{"formula": "Cu5Sn2S7", "sg": "C2", "case": "r2SCAN structure, axes b < c < a", "xc": "r2SCAN", "⟨vF⟩ [×10⁵ m/s]": 3.08}
{"formula": "a-InGaZnO (In:Ga:Zn = 1:2:1)", "case": "O atom (bonded to 2 Ga and 1 Zn; 3.08 Å from the defect) at interstitial H (charge -1; as H on metal; nearest metals Ga at 1.6 Å, Ga at 2.4 Å, Ga at 2.7 Å, Ga at 2.8 Å and Zn at 3.4 Å)", "xc": "r2SCAN", "remark": "such values missed their lab check; a learned potential made the glass; usually not the lowest form at this charge", "¹⁷O quadrupole coupling constant (C_Q) [MHz]": 5.52, "electric field gradient asymmetry parameter": 0.79}
{"formula": "clean Ir(111)", "case": "S atom (bonded to 4 F, and to Ir of the surface) of intact adsorbed SF4, coverage = 0.98/nm2", "xc": "RPBE ΔSCF on r²SCAN+rVV10 geometries", "remark": "not checked against measurements; at best metastable, as a reacted form is lower", "ΔBE(S 2p3/2) vs. S bonded to 4 F in gas-phase SF4, after adding the work function Φ of the adsorbate-free surface [eV]": -3.50}
{"formula": "gaseous W(CO)5(NMe3)", "xc": "PBE0-D3(BJ)", "total dipole moment [D]": 6.60, "HOMO energy level [eV]": -6.23, "calculated frontier orbital energy gap [eV]": 4.32, "zero point energy [kJ mol⁻¹]": 435.5, "standard molar entropy at 298 K [J/(mol K)]": 546, "harmonic wavenumber of the most intense infrared absorption [cm-1]": 2038}